an extra Na atom in amorphous Ti35Al15N50, relaxed from the largest voids, mean over sites
functional: r2SCAN meta-GGA
remark: not checked against measurements; a learned potential made the glass; the glass settled further at some sites
dissolution energy relative to bulk Na: 0.43 eV

Ti<sub>2</sub>N (P4<sub>2</sub>/mnm), sulfur at an interstitial site (S<sub>i</sub>), most stable site, S replaces N and kicks it off its lattice site, S bonded to 6 Ti, displaced N off-lattice, S from H<sub>2</sub>S releasing H<sub>2</sub>
functional: PBEsol on rescaled r2SCAN geometries
remark: not checked against measurements; the lowest interstitial has a host atom off its site, which may take a high barrier to reach; in the undisturbed crystal it would dissolve less, bind to vacancies more strongly and perhaps move faster
solution energy E<sub>sol</sub> excluding zero-point energy: -0.05 eV
solution energy including r2SCAN zero-point energy: -0.10 eV

Mo<sub>2</sub>C (Pbcn), one Cl atom captured by the C monovacancy, Cl coordinated by 6 Mo, vacancy formation energy included, Cl referenced to Cl<sub>2</sub> gas and removed C to elemental C
functional: r2SCAN+rVV10 on rescaled r2SCAN geometries
remark: not checked against measurements
solution energy E<sub>sol</sub> excluding zero-point energy: 4.30 eV
solution energy including r2SCAN zero-point energy: 4.35 eV

Ta (Im-3m), zinc at an interstitial site (Zn<sub>i</sub>)
functional: PBEsol on r2SCAN geometries
remark: not checked against measurements
dissolution energy of Zn, referenced to bulk Zn: 4.13 eV

TaB<sub>2</sub> (P6/mmm), tin at an interstitial site (Sn<sub>i</sub>)
functional: optB86b-vdW on r2SCAN geometries
remark: not checked against measurements; it pushes an atom of B off its site
dissolution energy of Sn, referenced to bulk Sn: 13.12 eV

Zr<sub>2</sub>Al<sub>2</sub>O<sub>7</sub> glass, one triplet O2 molecule, energetically preferred site in one glass model, centered 1.71 Å from the nearest atom of the unperturbed network, closest approach O–O at 2.21 Å
functional: r2SCAN on r2SCAN+rVV10 geometries
remark: not checked against measurements; a learned potential made the glass; the search can miss sites where the gas takes an electron or reacts; the gas is partly an ion, which semilocal DFT favours; some of the gas's spin passes to the glass
ΔE<sub>sol</sub> (free gas → dissolved state, negative if exothermic): 1.89 eV

interstitially incorporated Ga in amorphous La<sub>2</sub>Si<sub>2</sub>O<sub>7</sub>, net charge +3, Fermi energy at midgap, cell average over ground-state sites
functional: r2SCAN+rVV10 on r2SCAN geometries
remark: not checked against measurements; a learned potential made the glass
dissolution energy relative to bulk Ga: -0.73 eV
insertion energy relative to an isolated Ga atom: -3.76 eV

AuAl<sub>2</sub> (Fm-3m), calcium-for-gold substitution (Ca<sub>Au</sub>)
functional: RPBE on r2SCAN geometries
remark: not checked against measurements
Ca impurity formation energy, referenced to bulk Ca and bulk Au: 3.36 eV

RhAl (Pm-3m), Ti on Al's site
functional: r2SCAN meta-GGA
remark: not checked against measurements
Ti impurity formation energy, referenced to bulk Ti and bulk Al: 0.48 eV

NbAl<sub>3</sub> (I4/mmm), magnesium-for-niobium substitution (Mg<sub>Nb</sub>)
functional: PBEsol on r2SCAN geometries
remark: not checked against measurements
Mg impurity formation energy, referenced to bulk Mg and bulk Nb: 2.61 eV

RuO<sub>2</sub> (P4<sub>2</sub>/mnm), carbon at an interstitial site (C<sub>i</sub>), lowest-energy site, diamond reference for C
functional: PBEsol on rescaled r2SCAN geometries
remark: not checked against measurements; run without spin, though r2SCAN would give the crystal moments
solution energy E<sub>sol</sub> excluding zero-point energy: 3.01 eV

Hf<sub>2</sub>Si<sub>2</sub>O<sub>5</sub>N<sub>2</sub> glass, one Ar atom, lowest-energy interstitial site of one cell, centre 2.4 Å from the nearest pristine host atom, shortest contact with the host Ar···O 2.75 Å
functional: rev-vdW-DF2 on r2SCAN+rVV10 geometries
remark: not checked against measurements; a learned potential made the glass; the energy may include a settling of the glass
ΔE<sub>sol</sub> (free gas → dissolved state, negative if exothermic): 0.47 eV

an extra Sn atom in phosphosilicate glass with one P to eight Si, charge +1, Fermi level at mid-gap, mean over cells' lowest sites
functional: DD-PBE0 on r2SCAN geometries
remark: not checked against measurements; the glass is a bond-switching model
insertion energy relative to an isolated Sn atom: -1.54 eV

IrSi (Pnma), palladium-for-iridium substitution (Pd<sub>Ir</sub>), chemical-potential range limited by precipitation of the pure elements or by vacancies forming spontaneously, without other compounds as competing phases
functional: r2SCAN meta-GGA
remark: not checked against measurements
solution energy of Pd under Ir-rich conditions, relative to bulk Pd: -0.02 eV
solution energy of Pd under Si-rich conditions, relative to bulk Pd: -1.48 eV

HfB2 (P6/mmm), Pt on Hf's site, rich limits set by the pure elements or spontaneous vacancies, ignoring other compounds
functional: PBEsol on r2SCAN geometries
remark: not checked against measurements; may not be converged with the cell's size
solution energy of Pt under Hf-rich conditions, relative to bulk Pt: 5.76 eV
solution energy of Pt under B-rich conditions, relative to bulk Pt: 2.52 eV

interstitially incorporated In in amorphous Y<sub>2</sub>O<sub>3</sub>, net charge +2, Fermi energy at midgap, cell average over ground-state sites
functional: HSE06 on r2SCAN geometries
remark: not checked against measurements; a learned potential made the glass; the glass settled further in some cells
insertion energy relative to an isolated In atom: -1.42 eV

interstitially incorporated W in amorphous Si<sub>3</sub>N<sub>4</sub>, net charge +1, Fermi energy at midgap, cell average over ground-state sites
functional: DD-PBE0 on r2SCAN geometries
remark: not checked against measurements; a learned potential made the glass; the guest binds to a flaw of the glass in some cells; the glass settled further in some cells
insertion energy relative to an isolated W atom: -4.26 eV

Nb (Im-3m), chlorine at an interstitial site (Cl<sub>i</sub>), lowest-energy site, Cl coordinated by 6 Nb, relative to gas-phase Cl<sub>2</sub>
functional: r2SCAN meta-GGA
remark: not checked against measurements
solution energy E<sub>sol</sub> excluding zero-point energy: 0.65 eV
ZPE-corrected solution energy: 0.70 eV

interstitially incorporated Re in amorphous W<sub>39</sub>Si<sub>23</sub>N<sub>38</sub>, optimized from starting points in the largest free-volume pockets, avg. over sites
functional: RPBE on r2SCAN geometries
remark: not checked against measurements; a learned potential made the glass; the glass settled further at some sites
dissolution energy relative to bulk Re: 0.94 eV

Ta<sub>5</sub>N<sub>6</sub> (P6<sub>3</sub>/mcm), carbon at an interstitial site (C<sub>i</sub>), minimum-energy C_N kick-out configuration, C adjacent to 1 N, N host atoms displaced from lattice sites, C from diamond
functional: r2SCAN+rVV10 on rescaled r2SCAN geometries
remark: not checked against measurements; the real crystal is probably full of vacancies, unlike this ideal one
solution energy E<sub>sol</sub> excluding zero-point energy: 3.80 eV

Ti2CN (I41/amd), La on Ti's site, an ordered alloy
functional: optB86b-vdW on r2SCAN geometries
remark: not checked against measurements
La impurity formation energy, referenced to bulk La and bulk Ti: 6.01 eV

Ni<sub>3</sub>Al (Pm-3m), one P atom captured by the Ni monovacancy, P with 8 Ni and 4 Al neighbors, incl. Ni vacancy formation, μ_P from PH<sub>3</sub> with H<sub>2</sub> as product, μ_Ni from pure Ni
functional: RPBE on rescaled r2SCAN geometries
remark: not checked against measurements; run without spin, though r2SCAN would give the crystal moments
solution energy E<sub>sol</sub> excluding zero-point energy: -0.76 eV
solution energy including r2SCAN zero-point energy: -0.94 eV

NbN (P-6m2), Re on Nb's site
functional: RPBE on r2SCAN geometries
remark: not checked against measurements
Re impurity formation energy, referenced to bulk Re and bulk Nb: 2.69 eV

Ta<sub>2</sub>AlC (P6<sub>3</sub>/mmc), silver-for-tantalum substitution (Ag<sub>Ta</sub>)
functional: optB86b-vdW on r2SCAN geometries
remark: not checked against measurements
Ag impurity formation energy, referenced to bulk Ag and bulk Ta: 3.07 eV

NbSi<sub>2</sub> (P6<sub>2</sub>22), vanadium at an interstitial site
functional: PBEsol on r2SCAN geometries
remark: not checked against measurements
dissolution energy of V, referenced to bulk V: 3.45 eV

TaC (Fm-3m), Ar trapped at a vacancy of C, Ar next to 6 Ta and 12 C, including the vacancy's formation, Ar taken from Ar gas, removed C referred to the pure element
functional: r2SCAN+rVV10 on rescaled r2SCAN geometries
remark: not checked against measurements
solution energy E<sub>sol</sub> excluding zero-point energy: 9.66 eV
solution energy including r2SCAN zero-point energy: 9.71 eV

TaN (P-62m), nickel at an interstitial site (Ni<sub>i</sub>)
functional: optB86b-vdW on r2SCAN geometries
remark: not checked against measurements; may not be converged with the cell's size
dissolution energy of Ni, referenced to bulk Ni: 5.50 eV

Mo<sub>3</sub>Si (Pm-3n), rhodium-for-molybdenum substitution (Rh<sub>Mo</sub>)
functional: optB86b-vdW on r2SCAN geometries
remark: not checked against measurements
Rh impurity formation energy, referenced to bulk Rh and bulk Mo: 0.68 eV

GeS<sub>2</sub> glass, one Xe atom, lowest-energy interstitial site of one cell, centre 3.71 Å from the nearest pristine host atom, shortest contact with the host Xe···S 3.74 Å
functional: r2SCAN on r2SCAN+rVV10 geometries
remark: not checked against measurements; a learned potential made the glass
ΔE<sub>sol</sub> (free gas → dissolved state, negative if exothermic): -0.12 eV

Hf (P6<sub>3</sub>/mmc), substitutional gold impurity (Au<sub>Hf</sub>)
functional: r2SCAN meta-GGA
remark: not checked against measurements
dissolution energy of Au, referenced to bulk Au: -0.53 eV

RuSi (Pm-3m), scandium-for-ruthenium substitution (Sc<sub>Ru</sub>), chemical-potential range limited by precipitation of the pure elements or by vacancies forming spontaneously, without other compounds as competing phases
functional: r2SCAN meta-GGA
remark: not checked against measurements; may not be converged with the cell's size
solution energy of Sc under Ru-rich conditions, relative to bulk Sc: 1.14 eV
solution energy of Sc under Si-rich conditions, relative to bulk Sc: 0.87 eV

OsAl (Pm-3m), copper-for-osmium substitution (Cu<sub>Os</sub>)
functional: optB86b-vdW on r2SCAN geometries
remark: not checked against measurements
Cu impurity formation energy, referenced to bulk Cu and bulk Os: 0.10 eV